Computed values

r²SCAN+SOC gives the neutral V_Pd defect (site 3 of 5) in HfPd₁₄Al [P4/mmm] (32-atom cell, from the pure elements) a formation energy of 1.57 eV.
DFT (PBEsol) predicts that the RhCo (001) surface [C2/m] (17.3 Å film) has a density of states within about 0.2 eV of the Fermi energy of 1.614 states/eV per atom, a spin polarization near the Fermi level of -6.15 % and a maximum local spin moment of 1.864 Bohr magnetons.
MACE-MPA-0 (machine-learned potential) gives the (11-20) surface of Ca2LuSbO6 [R-3] (8.6 Å film) a surface energy per unit area of 1.19 J/m2.
r²SCAN+rVV10 predicts that the (110) surface of Pd2NiAu [P4/mmm] (3.9 Å film) (remark: doubtful: it includes the strain energy of another functional's geometry) has a surface energy per unit area of 1.96 J/m2.
r2SCAN meta-GGA gives the Mn_Nb defect (site 1 of 2) in Nb₃Ni₅Sb₅ [P1] (1 in 6) a unit cell dimension a of 5.928 angstrom, a b lattice parameter of 7.170 angstrom, a c-axis length of 7.196 angstrom, an average nearest-neighbor distance at the 4-coordinate dopant site of 2.504 angstrom and a volume change per atom of -0.312 %.
r²SCAN+rVV10 predicts that the TaMn₄Al₃ (110) surface [P4/mmm] (10.6 Å film) has a vacuum work function of 4.60 eV.
DFT-LDA predicts that a (10-11)-cut slab of Ta₂W₃Mo₂ (about 11 Å thick (on the ordered crystal's own axes), with Nb for the outermost Ta) has a vacuum work function of 3.61 eV.
HSE12s predicts that the Zr₂CoGe₂ (010) surface [C2/m] (7.9 Å film) has a calculated band-gap energy of 0.00 eV.
TM predicts that FeInGaSe₄ [I-4] has a net spin moment of 0.57 μ_B/atom.
vdW-DF-cx predicts that the Mo_Y defect (site 2 of 2) in YSi₃ [I4/mmm] (6.25% Mo) has a density of states within about 0.4 eV of the Fermi energy of 0.366 states/eV per atom.
HSE06 hybrid DFT predicts that Si substituting for Ga in PbGaBO4 [Pnma] (1 in 4) has a calculated width of the largest electronic gap close to E_F of 3.134 eV and a calculated ε(lowest unoccupied) − ε(highest occupied) of 0.000 eV.
HSE12s gives the Rb₂KOCl (110) surface [Cmcm] (3.9 Å film) a calculated band-gap energy of 1.78 eV.
r2SCAN meta-GGA gives the Ir₆NiGa₅ (001) surface [Immm] (6.4 Å film) (remark: doubtful) a vacuum work function of 5.14 eV.
SCAN+rVV10 predicts that the neutral V_Zr defect in Zr₂Ru₃In [P4/mmm] (24-atom cell, from the pure elements) (remark: doubtful: it includes the strain energy of another functional's geometry) has a formation energy of 6.31 eV.
DFT (PBEsol) predicts that the CuBiO₃ (100) surface [Pnma] (6.6 Å film) has a density of states within about 0.2 eV of the Fermi energy of 0.562 states/eV per atom.
r²SCAN+SOC predicts that the neutral Nbᵢ defect in Y₂TaNbSi₂ [P-4m2] (24-atom cell, from the pure elements) (remark: doubtful: it includes the strain energy of another functional's geometry) has a formation energy of 4.35 eV.